DFT results

r²SCAN+rVV10 gives LiSrInAs₂ (C2/m) a nearest neighbours (Li–As) of 2.54 Å, a nearest neighbours (In–As) of 2.60 Å and a nearest neighbours (Sr–As) of 3.08 Å. r²SCAN predicts that Ba2Zn3 (Cmce) has a nearest neighbours (Zn–Zn) of 2.69 Å and a nearest neighbours (Ba–Zn) of 3.44 Å. r²SCAN gives Ba2Sr2Ag3 (C2/m) a nearest neighbours (Ag–Ag) of 2.82 Å, a nearest neighbours (Sr–Ag) of 3.18 Å and a nearest neighbours (Ba–Ag) of 3.41 Å. r²SCAN predicts that CoIrTe6 (R-3) has a nearest neighbours (Co–Te) of 2.56 Å and a nearest neighbours (Ir–Te) of 2.65 Å. r²SCAN gives BaMg₂AgIn (I4mm) a nearest neighbours (Ag–In) of 2.87 Å, a nearest neighbours (Mg–Ag) of 2.88 Å and a nearest neighbours (Ba–In) of 3.66 Å. r²SCAN gives YbAG (Yb₃Al₅O₁₂) a nearest neighbours (Al–O) of 1.76 Å and a nearest neighbours (Yb–O) of 2.29 Å. r²SCAN gives Ca₂Cu₃AgGe₄ (P4̄m2) a nearest neighbours (Cu–Ge) of 2.37 Å, a nearest neighbours (Ag–Ge) of 2.56 Å and a nearest neighbours (Ca–Ge) of 3.16 Å. r²SCAN gives Hf₆RuRh₅ (Cmmm) a nearest neighbours (Hf–Rh) of 2.79 Å and a nearest neighbours (Hf–Ru) of 2.81 Å. r²SCAN predicts that MgAg₅Ga₆ (C2/m) has a nearest neighbours (Ag–Ga) of 2.69 Å and a nearest neighbours (Mg–Ga) of 2.77 Å. r²SCAN+U gives Ni₃OF₅ (Pmn2₁) a nearest neighbours (Ni–O) of 1.92 Å and a nearest neighbours (Ni–F) of 2.00 Å. r²SCAN+rVV10 gives Rb₃Tl₃HgCl₈ (R3̄m) a nearest neighbours (Hg–Cl) of 2.71 Å, a nearest neighbours (Tl–Cl) of 3.18 Å and a nearest neighbours (Rb–Cl) of 3.21 Å. r²SCAN predicts that CrNi₉Si₂ (P4/mmm) has a nearest neighbours (Ni–Ni) of 2.44 Å, a nearest neighbours (Ni–Si) of 2.45 Å and a nearest neighbours (Cr–Ni) of 2.47 Å. r²SCAN+rVV10 predicts that C₈H₁₆N₆S₂ (C2/c) has a nearest neighbours (H–N) of 1.02 Å, a nearest neighbours (C–H) of 1.09 Å, a nearest neighbours (C–N) of 1.31 Å and a nearest neighbours (C–S) of 1.67 Å. r²SCAN+rVV10 predicts that CeYbAgTe₃ (Cmcm) has a nearest neighbours (Ag–Te) of 2.77 Å, a nearest neighbours (Ce–Te) of 3.19 Å and a nearest neighbours (Yb–Te) of 3.20 Å. r²SCAN predicts that Cu₂O (I4₁/amd) has a nearest neighbours (Cu–O) of 1.87 Å. r²SCAN gives SrRhSi₂ (Cmcm) a nearest neighbours (Rh–Si) of 2.43 Å and a nearest neighbours (Sr–Rh) of 3.16 Å. r²SCAN predicts that BaNiPu₂S₄ (Cmcm) has a nearest neighbours (Ni–S) of 2.26 Å, a nearest neighbours (Pu–S) of 2.71 Å and a nearest neighbours (Ba–S) of 3.11 Å. r²SCAN gives Y2Pt3InGa4 (P-4m2) a nearest neighbours (Pt–Ga) of 2.41 Å, a nearest neighbours (In–Ga) of 2.65 Å and a nearest neighbours (Y–Pt) of 3.19 Å. r²SCAN predicts that Ba₄InSn₃ (Pmm2) has a nearest neighbours (In–Sn) of 2.99 Å, a nearest neighbours (Sn–Sn) of 2.99 Å, a nearest neighbours (Ba–Sn) of 3.66 Å and a nearest neighbours (Ba–In) of 3.67 Å. r²SCAN predicts that V4Cr3Ru (Pmmm) has a nearest neighbours (V–Cr) of 2.52 Å and a nearest neighbours (V–Ru) of 2.57 Å. r²SCAN gives CrAu₁₄Sb (Amm2) a nearest neighbours (Au–Au) of 2.86 Å and a nearest neighbours (Cr–Sb) of 2.90 Å. r²SCAN+U gives Ba₃Mn₂PuO₉ (P3̄m1) a nearest neighbours (Mn–O) of 1.99 Å, a nearest neighbours (Pu–O) of 2.08 Å and a nearest neighbours (Ba–O) of 2.80 Å. r²SCAN predicts that TlRu(PO₄)₂ (R3̄) has a nearest neighbours (P–O) of 1.49 Å, a nearest neighbours (Ru–O) of 1.93 Å and a nearest neighbours (Tl–O) of 2.98 Å. r²SCAN+U gives Ca₃Co₂Si₄O₁₄ (C2/c) a nearest neighbours (Si–O) of 1.60 Å, a nearest neighbours (Co–O) of 1.85 Å and a nearest neighbours (Ca–O) of 2.29 Å. r²SCAN+rVV10 predicts that C₆H₁₈HgMnN₄Sb₂Se₅ (P1̄) has a nearest neighbours (Hg–Se) of 2.61 Å. r²SCAN gives Ru₅Ir (Cm) a nearest neighbours (Ru–Ru) of 2.63 Å and a nearest neighbours (Ru–Ir) of 2.65 Å. r²SCAN gives Sc₃MgZr₄ (P1̄) a nearest neighbours (Sc–Zr) of 3.00 Å, a nearest neighbours (Zr–Zr) of 3.04 Å, a nearest neighbours (Sc–Mg) of 3.10 Å and a nearest neighbours (Sc–Sc) of 3.13 Å. r²SCAN gives Sr₅YZn₆ (Cmmm) a nearest neighbours (Y–Zn) of 3.11 Å and a nearest neighbours (Sr–Zn) of 3.21 Å. r²SCAN+rVV10 gives K₄AuBr₂Cl (P2/m) a nearest neighbours (K–Cl) of 3.18 Å, a nearest neighbours (K–Br) of 3.22 Å and a nearest neighbours (K–Au) of 3.25 Å. r²SCAN predicts that La2MgIr3As4 (P-4m2) has a nearest neighbours (Ir–As) of 2.46 Å, a nearest neighbours (Mg–As) of 2.63 Å and a nearest neighbours (La–As) of 3.27 Å. r²SCAN predicts that RbCa2NpO6 (R3) has a nearest neighbours (Np–O) of 2.00 Å, a nearest neighbours (Ca–O) of 2.28 Å and a nearest neighbours (Rb–O) of 2.67 Å. r²SCAN+U predicts that Na₃FeRh₂O₆ (C2/m) has a nearest neighbours (Fe–O) of 2.06 Å, a nearest neighbours (Rh–O) of 2.07 Å and a nearest neighbours (Na–O) of 2.35 Å.